DFT results

| Compound | Symmetry | Theory | Remark | Energy of mixing from SrGa4S7 and SrAl4S7 in the C2/c structure [meV/atom] |
|---|---|---|---|---|
| Al2 Ga2 S7 Sr1 | P1̄ | CAM-B3LYP | doubtful: it includes the strain energy of another functional's geometry | 1.595 |